DFT results

With HSE, we obtain for Sr₂Cd₂SbAsF₂ (Pmma) (carriers: holes) a smallest eigenvalue of the HSE06 hole effective mass tensor of 0.31 m_0, an assured m*_DOS,h (HSE06) of 1.02 m_0, a Nv*K* for holes (HSE06) of 3.8, an assured hole complexity factor calculated with the HSE06 hybrid functional of 3.3 and a HSE06 minimum direct VB1–VB2 splitting near the VBM of 0.27 eV.